Calculated properties

Na substituting for Zr (Na<sub>Zr</sub>) in ordered Hf<sub>0.5</sub>Zr<sub>0.5</sub>O<sub>2</sub> [Cmmm] was studied in DD-RSH-CAM, where its r<sub>min</sub>(Na–O), charge state q = -3 equals 2.25 Å and its off-center displacement of Na (charge state -3) equals 0.01 Å.